{"formula": "monoclinic zirconium oxide", "sg": "P2_1/c, #14", "case": "Ru_Zr defect, charge +1, spin 3/2, about C1 symmetry, nucleus: O with 1 Ru at 1.93 Å and 2 Zr at 2.12 Å, 1.93 Å from the atom with the most spin", "xc": "HSE", "¹⁷O HFC principal value A_ii (lowest in magnitude) [MHz]": -2.65, "oxygen-17 hyperfine interaction tensor eigenvalue with the middle absolute value [MHz]": 4.17, "¹⁷O A-tensor eigenvalue of largest magnitude [MHz]": -12.3, "core correction A_1c to the ¹⁷O Fermi-contact hyperfine coupling [MHz]": 3.64}